Calculated properties

- NiAs-type PtPb: r²SCAN+rVV10 cohesive energy per atom 4.90 eV/atom
- gadolinium orthoaluminate perovskite: r²SCAN cohesive energy per atom 6.80 eV/atom
- CoP2 (cobalt diphosphide) (P2_1/c, monoclinic): r²SCAN+rVV10 cohesive energy per atom 4.57 eV/atom
- layered caesium antimony iodide: r²SCAN cohesive energy per atom 2.35 eV/atom
- HfAu2 (I4/mmm): r²SCAN+rVV10 cohesive energy per atom 5.38 eV/atom
- trirutile cobalt(II) antimonate: r²SCAN+rVV10 cohesive energy per atom 4.66 eV/atom
- wolframite-type nickel(II) tungstate: r²SCAN cohesive energy per atom 5.97 eV/atom
- Mn5Si3-type pentatitanium trisilicide: r²SCAN cohesive energy per atom 5.48 eV/atom
- AlB2-type tantalum diboride: r²SCAN+rVV10 cohesive energy per atom 7.68 eV/atom; vs experimental value: cohesive energy = 502.9 kcal/mol, or 7.269 eV per atom (derived from formation enthalpy at 298 K)
- K2AgVS4 (Fddd, orthorhombic): r²SCAN cohesive energy per atom 3.75 eV/atom
- monazite-type lanthanum orthovanadate: r²SCAN cohesive energy per atom 6.60 eV/atom
- GdIn3 (Pm-3m, cubic): r²SCAN cohesive energy per atom 3.33 eV/atom
- eta-TiNi3: r²SCAN cohesive energy per atom 5.13 eV/atom
- β-FeSe (P4/nmm): r²SCAN cohesive energy per atom 4.01 eV/atom; vs experimental value: cohesive energy = 707 kJ/mol, or 3.66 eV per atom (heats of formation)
- ZrB12 (zirconium dodecaboride) (Fm-3m, cubic): r²SCAN cohesive energy per atom 6.36 eV/atom
- FeB-type YNi: r²SCAN cohesive energy per atom 4.75 eV/atom
- L12 ZrRh3 (Pm-3m): r²SCAN+rVV10 cohesive energy per atom 6.60 eV/atom
- H4B2O4 (hypodiboric acid) (P2_1/c, monoclinic): r²SCAN cohesive energy per atom 4.71 eV/atom
- Heusler Rh2MnSn (Fm-3m, cubic), at the r²SCAN equilibrium geometry: RPA cohesive energy per atom 4.90 eV/atom
- scheelite-type strontium molybdate(VI) (I4_1/a, tetragonal), at the r²SCAN equilibrium geometry: diffusion Monte Carlo cohesive energy per atom 5.76 eV/atom
- rutile cobalt difluoride: r²SCAN cohesive energy per atom 4.41 eV/atom; vs experimental value: cohesive energy = 4.37 eV per atom (heats of formation)
- RbClO3 (rubidium chlorate) (R3m, rhombohedral): r²SCAN cohesive energy per atom 2.92 eV/atom
- KB6 (Pm-3m): r²SCAN cohesive energy per atom 5.49 eV/atom
- Mn5Si3O12 (Ia-3d): r²SCAN cohesive energy per atom 5.62 eV/atom
- FeAl (iron monoaluminide) (Pm-3m, cubic), at the r²SCAN equilibrium geometry: RPA cohesive energy per atom 3.98 eV/atom
- C14 TiMn2: r²SCAN cohesive energy per atom 3.84 eV/atom
- anglesite (lead sulphate) (Pnma, orthorhombic), at the r²SCAN equilibrium geometry: RPA cohesive energy per atom 4.16 eV/atom; vs experimental value: cohesive energy = 2390.4 kJ/mol (standard enthalpy of atomisation at 298 K)
- epsilon-iron monosilicide: r²SCAN cohesive energy per atom 4.94 eV/atom
- calcite-type gallium orthoborate: r²SCAN cohesive energy per atom 5.82 eV/atom
- Cr2SiO4 (Fddd): r²SCAN cohesive energy per atom 5.63 eV/atom
- rutile-type iridium dioxide: r²SCAN+rVV10 cohesive energy per atom 5.42 eV/atom; vs experimental value: cohesive energy = 4.6736 eV per atom (tetragonal, 0 K)
- tetragonal gadolinium dicarbide: r²SCAN cohesive energy per atom 6.73 eV/atom